First-principles data

- pristine (0001) facet of α-phase Al2O3, surface Al atom (bonded to 6 O; 0.7 Å below the adsorbate-free surface's top heavy atom) beside reacted SiMeCl3 (split into CH3Cl2Si (on Al and O) and Cl (on Al)), coverage 0.73 per nm²: PBEsol ΔSCF on r²SCAN+rVV10 geometries (remark: its lab check passed, but had no case like this; its calibration, in a metal, may not carry over; other products may be lower) Al 2p3/2 BE (vs. E_vac of the adsorbate-free surface, one-point calibration to experiment) 78.62 eV